DFT results

## Ge₃Si₂ (I4₁/amd)
GFN1-xTB (tight binding) results
remark: without LO-TO splitting
top optical phonon: 427 cm⁻¹